Calculations on Pt10PbSnSi2 (No. 47) with PET-OMAD-S (machine-learned potential) yield a lowest optical phonon at the zone centre (negative if imaginary) of 55.27 cm⁻¹.
With PET-OMat-S (machine-learned potential), we obtain for MgSiAs2 (P3m1) a volume of 24.7 Å³ per atom.
With non-SCC DFTB+LJ (tight binding), we obtain for a freestanding sheet of MoS2 (uniaxial strain of +1.6% in the sheet plane, transverse to the shortest primitive vector) an energy relative to the unstrained cell of 3.384 meV/atom and a uniaxial stress, positive in tension of 2.177 N/m.
Calculations on Hf2ZrTaO8 (No. 25) (ε_biax = +0.5% in the (001) plane) with PBE yield a lattice constant a of 3.611 Å, a lattice constant b of 3.614 Å, a lattice constant c of 10.35 Å, a density of 9.304 g/cm³, a mean distance to the nearest neighbour of 2.070 Å and a shortest distance from Ta to its first shell of neighbours of 2.049 Å.